When B on Al's site in zinc-blende AlP in F-43m (neutral, 1e20 defects/cm³) is calculated with r²SCAN + T-matrix and Boltzmann transport (remark: this method missed its lab check), the phonon heat conductivity at a temperature of 200 K is 110 W m⁻¹ K⁻¹, the phonon heat conductivity at a temperature of 400 K is 52.6 W m⁻¹ K⁻¹ and the phonon heat conductivity at a temperature of 600 K is 35.1 W m⁻¹ K⁻¹.
We ran r²SCAN + T-matrix and Boltzmann transport on interstitial F in 3C-SiC in F-43m (charge +1, no free-carrier scattering, 1e20 defects/cm³) (remark: this method missed its lab check on dopants that give free carriers; the defect's scattering is probably a little low; may not be converged in the phonon mesh; rough, as an atom is too loosely held to be harmonic) and found that its phonon heat conductivity at a temperature of 200 K is 466 W m⁻¹ K⁻¹, its phonon heat conductivity at a temperature of 400 K is 232 W m⁻¹ K⁻¹ and its phonon heat conductivity at a temperature of 600 K is 157 W m⁻¹ K⁻¹.
When interstitial Mg in bixbyite In2O3 in Ia-3 (charge +2, no free-carrier scattering, 1e20 defects/cm³) is calculated with PBEsol (partly with r²SCAN force constants) + T-matrix and Boltzmann transport (remark: the same calculation in r2SCAN missed its lab check on dopants that give free carriers; the defect's scattering is probably a little low), the phonon heat conductivity at a temperature of 200 K is 17.4 W m⁻¹ K⁻¹, the phonon heat conductivity at a temperature of 400 K is 8.21 W m⁻¹ K⁻¹ and the phonon heat conductivity at a temperature of 600 K is 5.64 W m⁻¹ K⁻¹.
When Ba incorporated on the Ga sublattice in GaAs (q = -1, Ba relaxed off-site, no electron–phonon scattering, defect density 1e20 cm⁻³) is calculated with HSE06 (partly with r²SCAN force constants) + T-matrix and Boltzmann transport (remark: the same calculation in r2SCAN missed its lab check on dopants that give free carriers; the defect's scattering is probably a little low; from a small supercell, whose images affect the defect strongly; rough, as an atom is too loosely held to be harmonic), the phonon heat conductivity at a temperature of 200 K is 18.8 W m⁻¹ K⁻¹, the phonon heat conductivity at a temperature of 400 K is 12.7 W m⁻¹ K⁻¹ and the phonon heat conductivity at a temperature of 600 K is 9.67 W m⁻¹ K⁻¹.
When C incorporated on the B sublattice in c-BN (charge state q = 0, spin S = 1/2, defect density 1×10²⁰ cm⁻³) is calculated with PBEsol (partly with r²SCAN force constants) + T-matrix and Boltzmann transport (remark: the same calculation in r2SCAN missed its lab check; leaves out scattering by the defect's spin or reorientation), the phonon heat conductivity at a temperature of 200 K is 1240 W m⁻¹ K⁻¹, the phonon heat conductivity at a temperature of 400 K is 471 W m⁻¹ K⁻¹ and the phonon heat conductivity at a temperature of 600 K is 348 W m⁻¹ K⁻¹.
We ran r²SCAN + T-matrix and Boltzmann transport on Sb incorporated on the Ga sublattice in beta-Ga2O3 (1×10²⁰ defects per cm³ on octahedral gallium sites, each of charge +2, ignoring scattering by free electrons and holes, mean over crystal directions) (remark: this method missed its lab check on dopants that give free carriers; the defect's scattering is probably a little low) and found that its phonon heat conductivity at a temperature of 200 K is 27.1 W m⁻¹ K⁻¹, its phonon heat conductivity at a temperature of 400 K is 12.5 W m⁻¹ K⁻¹ and its phonon heat conductivity at a temperature of 600 K is 8.21 W m⁻¹ K⁻¹.
We ran HSE06 (partly with r²SCAN force constants) + T-matrix and Boltzmann transport on Zn incorporated on the Be sublattice in bromellite (BeO) (charge state -2, free-carrier scattering neglected, defect concentration 1 × 10²⁰ cm⁻³, directionally averaged) (remark: the same calculation in r2SCAN missed its lab check on dopants that give free carriers; the defect's scattering is probably a little low) and found that its phonon heat conductivity at a temperature of 200 K is 141 W m⁻¹ K⁻¹, its phonon heat conductivity at a temperature of 400 K is 97.1 W m⁻¹ K⁻¹ and its phonon heat conductivity at a temperature of 600 K is 77.0 W m⁻¹ K⁻¹.
We ran PBEsol (partly with r²SCAN force constants) + T-matrix and Boltzmann transport on a Zn interstitial in AlN (charge state +2, free-carrier scattering neglected, defect concentration 1 × 10²⁰ cm⁻³, directionally averaged) (remark: the same calculation in r2SCAN missed its lab check on dopants that give free carriers; the defect's scattering is probably a little low) and found that its phonon heat conductivity at a temperature of 200 K is 149 W m⁻¹ K⁻¹, its phonon heat conductivity at a temperature of 400 K is 88.5 W m⁻¹ K⁻¹ and its phonon heat conductivity at a temperature of 600 K is 65.7 W m⁻¹ K⁻¹.
When Sr incorporated on the Ga sublattice in GaN (charge state -1, free-carrier scattering neglected, defect concentration 1 × 10²⁰ cm⁻³, directionally averaged) is calculated with HSE06 (partly with r²SCAN force constants) + T-matrix and Boltzmann transport (remark: the same calculation in r2SCAN missed its lab check on dopants that give free carriers; the defect's scattering is probably a little low; from a small supercell, whose images affect the defect strongly), the phonon heat conductivity at a temperature of 200 K is 138 W m⁻¹ K⁻¹, the phonon heat conductivity at a temperature of 400 K is 81.4 W m⁻¹ K⁻¹ and the phonon heat conductivity at a temperature of 600 K is 59.9 W m⁻¹ K⁻¹.
When a C interstitial in cubic BAs (defect charge +1, spin moment 1 μB, 1×10²⁰ defects per cm³, phonon-electron scattering not included) is calculated with PBEsol (partly with r²SCAN force constants) + T-matrix and Boltzmann transport (remark: the same calculation in r2SCAN missed its lab check on dopants that give free carriers; leaves out scattering by the defect's spin or reorientation; from a small supercell, whose images affect the defect strongly), the phonon heat conductivity at a temperature of 200 K is 192 W m⁻¹ K⁻¹, the phonon heat conductivity at a temperature of 400 K is 127 W m⁻¹ K⁻¹ and the phonon heat conductivity at a temperature of 600 K is 100 W m⁻¹ K⁻¹.
When a P interstitial in zinc-blende Ge0.5Si0.5 (ordered cell, defect charge +1, defect density 1e20 cm⁻³, scattering by free carriers not included) is calculated with PBEsol (partly with r²SCAN force constants) + T-matrix and Boltzmann transport (remark: the same calculation in r2SCAN missed its lab check on dopants that give free carriers; from a small supercell, whose images affect the defect strongly; the real, disordered material conducts heat much less well; the force constants are rough), the phonon heat conductivity at a temperature of 200 K is 73.8 W m⁻¹ K⁻¹, the phonon heat conductivity at a temperature of 400 K is 37.8 W m⁻¹ K⁻¹ and the phonon heat conductivity at a temperature of 600 K is 26.7 W m⁻¹ K⁻¹.
When a Na interstitial in α-Al2O3 (charge state +1, free-carrier scattering neglected, defect concentration 1 × 10²⁰ cm⁻³, directionally averaged) is calculated with PBEsol (partly with r²SCAN force constants) + T-matrix and Boltzmann transport (remark: the same calculation in r2SCAN missed its lab check on dopants that give free carriers; the defect's scattering is probably a little low), the phonon heat conductivity at a temperature of 200 K is 56.4 W m⁻¹ K⁻¹, the phonon heat conductivity at a temperature of 400 K is 22.5 W m⁻¹ K⁻¹ and the phonon heat conductivity at a temperature of 600 K is 14.8 W m⁻¹ K⁻¹.
We ran r²SCAN + T-matrix and Boltzmann transport on substitutional Pb in Si (defect conc. 1E20/cm³, charge 0) (remark: this method missed its lab check) and found that its phonon heat conductivity at a temperature of 200 K is 76.4 W m⁻¹ K⁻¹, its phonon heat conductivity at a temperature of 400 K is 49.1 W m⁻¹ K⁻¹ and its phonon heat conductivity at a temperature of 600 K is 36.6 W m⁻¹ K⁻¹.
When C incorporated on the As sublattice in InAs (-1 charge state, 1 × 10²⁰ defects per cm³, excluding phonon scattering by free carriers) is calculated with HSE06 (partly with r²SCAN force constants) + T-matrix and Boltzmann transport (remark: the same calculation in r2SCAN missed its lab check on dopants that give free carriers; the defect's scattering is probably a little low), the phonon heat conductivity at a temperature of 200 K is 30.2 W m⁻¹ K⁻¹, the phonon heat conductivity at a temperature of 400 K is 15.4 W m⁻¹ K⁻¹ and the phonon heat conductivity at a temperature of 600 K is 9.91 W m⁻¹ K⁻¹.
When Hf incorporated on the Al sublattice in AlAs (+1 charge state, 1 × 10²⁰ defects per cm³, excluding phonon scattering by free carriers) is calculated with PBEsol (partly with r²SCAN force constants) + T-matrix and Boltzmann transport (remark: the same calculation in r2SCAN missed its lab check on dopants that give free carriers; the defect's scattering is probably a little low), the phonon heat conductivity at a temperature of 200 K is 30.2 W m⁻¹ K⁻¹, the phonon heat conductivity at a temperature of 400 K is 18.5 W m⁻¹ K⁻¹ and the phonon heat conductivity at a temperature of 600 K is 13.4 W m⁻¹ K⁻¹.
We ran r²SCAN + T-matrix and Boltzmann transport on a Na interstitial in C in Fd-3m (+1 charge state, 1 × 10²⁰ defects per cm³, excluding phonon scattering by free carriers) (remark: this method missed its lab check on dopants that give free carriers) and found that its phonon heat conductivity at a temperature of 200 K is 1240 W m⁻¹ K⁻¹, its phonon heat conductivity at a temperature of 400 K is 429 W m⁻¹ K⁻¹ and its phonon heat conductivity at a temperature of 600 K is 340 W m⁻¹ K⁻¹.
We ran r²SCAN + T-matrix and Boltzmann transport on In incorporated on the Sn sublattice in rutile SnO2 in P42/mnm (charge state -1, free-carrier scattering neglected, defect concentration 1 × 10²⁰ cm⁻³, directionally averaged) (remark: this method missed its lab check on dopants that give free carriers; the defect's scattering is probably a little low) and found that its phonon heat conductivity at a temperature of 200 K is 72.0 W m⁻¹ K⁻¹, its phonon heat conductivity at a temperature of 400 K is 31.5 W m⁻¹ K⁻¹ and its phonon heat conductivity at a temperature of 600 K is 20.1 W m⁻¹ K⁻¹.
We ran PBEsol (partly with r²SCAN force constants) + T-matrix and Boltzmann transport on Mo incorporated on the Ga sublattice in GaP (charge state +1, 2 unpaired electrons, free-carrier scattering neglected, defect concentration 1 × 10²⁰ cm⁻³) (remark: the same calculation in r2SCAN missed its lab check on dopants that give free carriers; the defect's scattering is probably a little low; leaves out scattering by the defect's spin or reorientation; from a small supercell, whose images affect the defect strongly) and found that its phonon heat conductivity at a temperature of 200 K is 78.3 W m⁻¹ K⁻¹, its phonon heat conductivity at a temperature of 400 K is 41.4 W m⁻¹ K⁻¹ and its phonon heat conductivity at a temperature of 600 K is 27.9 W m⁻¹ K⁻¹.
When Ta incorporated on the Ga sublattice in ZnInGaO4 in R3m (ordered approximant, 1e20 defects/cc, each with charge +2, excl. free-carrier scattering, directional avg.) is calculated with HSE06 (partly with r²SCAN force constants) + T-matrix and Boltzmann transport (remark: the same calculation in r2SCAN missed its lab check on dopants that give free carriers; the defect's scattering is probably a little low; the real, disordered material conducts heat much less well), the phonon heat conductivity at a temperature of 200 K is 32.3 W m⁻¹ K⁻¹, the phonon heat conductivity at a temperature of 400 K is 15.1 W m⁻¹ K⁻¹ and the phonon heat conductivity at a temperature of 600 K is 9.94 W m⁻¹ K⁻¹.
When the N vacancy in InN (charge state +3, free-carrier scattering neglected, defect concentration 1 × 10²⁰ cm⁻³, directionally averaged) is calculated with PBEsol (partly with r²SCAN force constants) + T-matrix and Boltzmann transport (remark: the same calculation in r2SCAN missed its lab check on dopants that give free carriers; the defect's scattering is probably a little low; the host's gap nearly or wholly closes in this functional; a lower structure may have been missed; this charge state may not be the stable one), the phonon heat conductivity at a temperature of 200 K is 49.9 W m⁻¹ K⁻¹, the phonon heat conductivity at a temperature of 400 K is 31.1 W m⁻¹ K⁻¹ and the phonon heat conductivity at a temperature of 600 K is 23.1 W m⁻¹ K⁻¹.
We ran PBEsol (partly with r²SCAN force constants) + T-matrix and Boltzmann transport on substitutional Ca in Ge (q = -2, Ca relaxed into a vacancy–Ca_i-like complex, phonon–electron scattering omitted, n_def = 1 × 10^20 cm^-3) (remark: the same calculation in r2SCAN missed its lab check on dopants that give free carriers; from a small supercell, whose images affect the defect strongly; the host's gap nearly or wholly closes in this functional; rough, as an atom is too loosely held to be harmonic; sensitive to a small gap between the defect's levels) and found that its phonon heat conductivity at a temperature of 200 K is 24.7 W m⁻¹ K⁻¹, its phonon heat conductivity at a temperature of 400 K is 15.5 W m⁻¹ K⁻¹ and its phonon heat conductivity at a temperature of 600 K is 11.4 W m⁻¹ K⁻¹.
We ran HSE06 (partly with r²SCAN force constants) + T-matrix and Boltzmann transport on P on Si's site in beta-Si3N4 in P63/m (charge +1, no free-carrier scattering, 1e20 defects/cm³, averaged over directions) (remark: the same calculation in r2SCAN missed its lab check on dopants that give free carriers; the defect's scattering is probably a little low; this method makes the pure crystal's conductivity far too high) and found that its phonon heat conductivity at a temperature of 200 K is 329 W m⁻¹ K⁻¹, its phonon heat conductivity at a temperature of 400 K is 128 W m⁻¹ K⁻¹ and its phonon heat conductivity at a temperature of 600 K is 77.3 W m⁻¹ K⁻¹.
We ran r²SCAN + T-matrix and Boltzmann transport on a Li interstitial in ZnO (charge state +1, free-carrier scattering neglected, defect concentration 1 × 10²⁰ cm⁻³, directionally averaged) (remark: this method missed its lab check on dopants that give free carriers; the defect's scattering is probably a little low) and found that its phonon heat conductivity at a temperature of 200 K is 56.8 W m⁻¹ K⁻¹, its phonon heat conductivity at a temperature of 400 K is 27.0 W m⁻¹ K⁻¹ and its phonon heat conductivity at a temperature of 600 K is 17.2 W m⁻¹ K⁻¹.
We ran r²SCAN + T-matrix and Boltzmann transport on interstitial P in MgO in Fm-3m (charge +3, no free-carrier scattering, 1e20 defects/cm³) (remark: this method missed its lab check on dopants that give free carriers; the defect's scattering is probably a little low) and found that its phonon heat conductivity at a temperature of 200 K is 41.3 W m⁻¹ K⁻¹, its phonon heat conductivity at a temperature of 400 K is 24.6 W m⁻¹ K⁻¹ and its phonon heat conductivity at a temperature of 600 K is 17.6 W m⁻¹ K⁻¹.